We ran r2SCAN+D3(BJ) on the (100) surface of NaAlSi (space group P4/nmm) (10.3 Å film) and found that its N(E) within ~0.2 eV of EF is 0.125 states/eV per atom. We ran r2SCAN+rVV10 on CaGe3S4 (space group Pm) (remark: doubtful: this method may have relaxed the cell to another structure than the given one) and found that its Voigt–Reuss–Hill shear modulus is 29.40 GPa and its E_VRH is 72.50 GPa. We ran PBEsol on Pt3S4Te2 (space group C2/m) and found that its lattice parameter a is 6.452 Å, its unit-cell edge length b is 11.16 Å, its lattice parameter c is 5.117 Å, its calculated density is 8.743 g/cm³, its mean distance to the closest neighbouring atom is 2.456 Å and its interaxial angle β in the conventional cell is 93.54 deg. When the (001) facet of Fe-Pd-Cu compound FePd5Cu6 (space group Immm) (17.2 Å film) is calculated with PBEsol, the mean distance to the closest neighbouring atom is 2.555 Å, the film thickness t from the outermost nuclear positions is 15.39 Å and the shortest interatomic distance is 2.495 Å. When a neutral platinum vacancy (site 1 of 2) in braggite (Pt3PdS4) (32-atom cell, from the pure elements) is calculated with r2SCAN, the formation energy is 2.39 eV. When the (010) facet of CdHg2Zn2Se5 (cadmium mercury zinc selenide) (space group Imm2) (8.3 Å film) is calculated with HSE06, the E_vac − E_VBM is 5.93 eV. When a HgAg2GeSSe3(010) slab (space group Cm) (12.4 Å film) is calculated with HSE06, the electron affinity (EA) is 4.85 eV. We ran HSE06 on the (110) facet of Mn-Fe-Ni compound MnFe2Ni2 (space group P4/mmm) (3.5 Å film) and found that its N(E) within ~0.2 eV of EF is 0.239 states/eV per atom, its degree of spin polarisation around EF is 5.85 % and its highest spin moment of any atom is 4.293 Bohr magnetons. When a Ga3InN2As2(010) slab (space group Cm) (7.2 Å film) is calculated with HSE03, the E_vac − E_VBM is 5.12 eV. When Ni substituting for Cr in Rb2CrH5 (space group P4/mmm) (1 in 4) is calculated with rev-vdW-DF2 (remark: not the ground state; doubtful: it includes the strain energy of another functional's geometry), the substitution energy E_sub is -0.48 eV. We ran HSE06 on a silver substitutional on copper in chalcopyrite copper gallium telluride (1 in 10) and found that its computed widest gap in the density of states around EF is 1.370 eV and its computed energy gap between occupied and unoccupied states is 1.370 eV. Experiment gives undoped CuGaTe2 (chalcopyrite, I-42d) a band gap of 1.18 eV. When a neutral silver vacancy in Sc-Ag-Cu-Zn compound Sc4AgCu2Zn (space group R-3m) (32-atom cell) is calculated with HSE06, the N(E) within ~0.4 eV of EF is 0.575 states/eV per atom.